When ZnF2·2H2O (C2/m) is calculated with r²SCAN+rVV10, the ΔE_hull is 2 meV/atom, the cohesive energy is 3.65 eV/atom and the density is 3.19 g/cc.
When Sb2TeS2 (R-3m) is calculated with r²SCAN+rVV10 shifted to the HSE06 gap, the real part of the refractive index at 589 nm with the electric field perpendicular to c is 6.63 and the c-axis refractive index at 589 nm is 5.22.